* a-InGaZnO₄ cooled at a rate of 270 × 10¹² K/s, Ga atom (bonded to 5 O at 1.90 to 2.02 Å), defect-free, quenched sample 6: HSE06 on r2SCAN geometries (remark: such values missed their lab check; a learned potential made the glass) ⁷¹Ga quadrupolar coupling constant C_Q 19.0 MHz
* amorphous Ga-Zn oxide (Ga:Zn = 1:1), Ga atom (bonded to 5 O; 3.25 Å from the defect) at interstitial H (charge -1; as H on metal; nearest metals Zn at 1.7 Å, Zn at 1.8 Å, Ga at 2.5 Å, Zn at 3.1 Å and Ga at 3.3 Å): HSE06 on r2SCAN geometries (remark: such values missed their lab check; a learned potential made the glass; usually not the lowest form at this charge) ⁷¹Ga quadrupolar coupling constant C_Q -13.5 MHz
* Ga-Zn-O in the amorphous phase (Ga:Zn at. ratio 1:2), Ga atom (bonded to 5 O; to 4 O without the defect; 3.92 Å from the defect) at interstitial H (charge -1; as H on metal; nearest metals Zn at 1.6 Å, Zn at 1.6 Å, Zn at 2.6 Å, Zn at 2.8 Å and Zn at 3.5 Å): r2SCAN (remark: such values missed their lab check; a learned potential made the glass; usually not the lowest form at this charge; includes a lasting rearrangement of the glass) ⁷¹Ga quadrupolar coupling constant C_Q 22.5 MHz, asymmetry ηQ of the quadrupole coupling tensor 0.20
* In-Ga-O in the amorphous phase (In:Ga at. ratio 3:1), Ga atom (with a share of the trapped electrons; neighbours O at 1.86, 1.88 and 1.89 Å; nearest metal In at 2.74 Å; 1.31 Å from the defect) at an O vacancy holding one H (charge -1; as H on metal; the missing O was bonded to 3 In and 1 Ga; nearest metals Ga at 1.3 Å, In at 1.7 Å, In at 2.6 Å, In at 2.6 Å and In at 3.7 Å): LAK on r2SCAN geometries (remark: such values missed their lab check; a learned potential made the glass; metals trap two of the electrons, and in HSE06 such forms are almost never as stable as charge +1) ⁷¹Ga quadrupolar coupling constant C_Q 36.2 MHz, asymmetry ηQ of the quadrupole coupling tensor 0.27
* amorphous InGaZnO_x (In/Ga/Zn molar ratio 1/2/1), Ga atom (bonded to 4 O; 3.89 Å from the defect) at an O vacancy holding one H (charge -1; as H on metal; the missing O was bonded to 3 Ga; nearest metals Ga at 1.4 Å, Zn at 2.0 Å, Ga at 2.3 Å, Zn at 3.0 Å and Ga at 3.2 Å): LAK on r2SCAN geometries (remark: such values missed their lab check; a learned potential made the glass; metals trap two of the electrons, and in HSE06 such forms are almost never as stable as charge +1; the sign means little, as η is near 1) ⁷¹Ga quadrupolar coupling constant C_Q 15.3 MHz
* amorphous Ga-Zn oxide (Ga:Zn = 5:1), Ga atom (with a share of the trapped electrons; neighbours O at 1.89, 1.91 and 1.95 Å; nearest metal Ga at 2.48 Å; 3.94 Å from the defect) at interstitial H (charge -1; as a hydroxyl; nearest metals Ga at 2.3 Å, Zn at 2.4 Å, Ga at 2.5 Å, Ga at 2.6 Å and Ga at 2.7 Å): HSE06 on r2SCAN geometries (remark: such values missed their lab check; a learned potential made the glass; metals trap two of the electrons, and in HSE06 such forms are almost never as stable as charge +1; includes a lasting rearrangement of the glass) ⁷¹Ga quadrupolar coupling constant C_Q -25.5 MHz, asymmetry ηQ of the quadrupole coupling tensor 0.39
* In-Ga-O in the amorphous phase (In:Ga at. ratio 1:5), Ga atom (with a share of the trapped electrons; neighbours O at 1.92, 1.93, 2.00 and 2.15 Å; nearest metal Ga at 2.44 Å; 1.85 Å from the defect) at an O vacancy (charge 0; the missing O was bonded to 3 Ga; nearest metals Ga at 1.5 Å, Ga at 1.8 Å, Ga at 2.1 Å, Ga at 3.2 Å and Ga at 3.5 Å): LAK on r2SCAN geometries (remark: such values missed their lab check; a learned potential made the glass; the sign means little, as η is near 1) ⁷¹Ga quadrupolar coupling constant C_Q -27.3 MHz, asymmetry ηQ of the quadrupole coupling tensor 0.87
* amorphous In-Ga-Zn oxide (In:Ga:Zn = 1:4:1), Ga atom (with a share of the trapped electrons; neighbours O at 1.94, 2.01, 2.06 and 2.10 Å; nearest metal Ga at 2.44 Å; 1.48 Å from the defect) at an O vacancy holding one H (charge -1; as H on metal; the missing O was bonded to 3 Ga; nearest metals Ga at 1.5 Å, Ga at 1.6 Å, Ga at 2.1 Å, Ga at 2.7 Å and Ga at 3.4 Å): r2SCAN (remark: such values missed their lab check; a learned potential made the glass; metals trap two of the electrons, and in HSE06 such forms are almost never as stable as charge +1) ⁷¹Ga quadrupolar coupling constant C_Q -15.4 MHz, asymmetry ηQ of the quadrupole coupling tensor 0.08
* amorphous InGaZnO_x (In/Ga/Zn molar ratio 2/2/1), Ga atom (bonded to 5 O at 1.90 to 2.06 Å), defect-free, quenched sample 3: HSE06 on r2SCAN geometries (remark: such values missed their lab check; a learned potential made the glass) ⁷¹Ga quadrupolar coupling constant C_Q -10.2 MHz
* a-Ga₂O₃, Ga atom (with a share of the trapped electrons; neighbours O at 1.87, 2.00, 2.02 and 2.16 Å; nearest metal Ga at 2.40 Å; 3.44 Å from the defect) at interstitial H (charge -1; as a hydroxyl; nearest metals Ga at 2.5 Å, Ga at 2.5 Å, Ga at 2.6 Å, Ga at 2.7 Å and Ga at 2.7 Å): HSE06 on r2SCAN geometries (remark: such values missed their lab check; a learned potential made the glass; metals trap two of the electrons, and in HSE06 such forms are almost never as stable as charge +1; includes a lasting rearrangement of the glass) ⁷¹Ga quadrupolar coupling constant C_Q -42.4 MHz, asymmetry ηQ of the quadrupole coupling tensor 0.30
* In-Ga-O in the amorphous phase (In:Ga at. ratio 1:2), Ga atom (bonded to 4 O; 3.92 Å from the defect) at interstitial H (charge -1; as H on metal; nearest metals In at 1.8 Å, In at 2.0 Å, Ga at 2.8 Å, In at 3.0 Å and In at 3.6 Å): r2SCAN (remark: such values missed their lab check; a learned potential made the glass; usually not the lowest form at this charge; includes a lasting rearrangement of the glass) ⁷¹Ga quadrupolar coupling constant C_Q -9.6 MHz, asymmetry ηQ of the quadrupole coupling tensor 0.63
* Ga-Zn-O in the amorphous phase (Ga:Zn at. ratio 2:1), Ga atom (bonded to 4 O and 1 H; to 4 O without the defect; 1.94 Å from the defect) at an O vacancy holding two H (charge 0; as two H on metals; the missing O was bonded to 3 Ga; nearest metals Ga at 1.9 Å, Ga at 2.0 Å, Ga at 2.4 Å, Ga at 3.3 Å and Ga at 3.4 Å): r2SCAN (remark: such values missed their lab check; a learned potential made the glass) ⁷¹Ga quadrupolar coupling constant C_Q 25.6 MHz, asymmetry ηQ of the quadrupole coupling tensor 0.72
* amorphous InGaZnO_x (In/Ga/Zn molar ratio 1/3/2), Ga atom (neighbours O at 1.83, 1.85, 1.97 and 2.23 Å; H at 1.56 Å; nearest metal Zn at 3.02 Å; 1.56 Å from the defect) at an O vacancy holding two H (charge 0; as two H on metals; the missing O was bonded to 2 Ga and 1 Zn; nearest metals Ga at 1.9 Å, Ga at 2.0 Å, Zn at 2.2 Å, Ga at 3.1 Å and Ga at 3.2 Å): HSE06 on r2SCAN geometries (remark: such values missed their lab check; a learned potential made the glass) ⁷¹Ga quadrupolar coupling constant C_Q 26.9 MHz, asymmetry ηQ of the quadrupole coupling tensor 0.78